First-principles data

Compound	Symmetry	Case	Method	Conduction-band effective mass [m0]
Sn3S5Te	P31m	-	HSE03	0.39
ordered Cs0.5Rb0.5CaSb	P4mm	-	HSE06	0.23
γ-tellurium dioxide	-	uniaxially strained by +2% along [001]	PBEsol	0.58
ordered CdS0.25Se0.75	Pmm2	-	PBEsol	0.06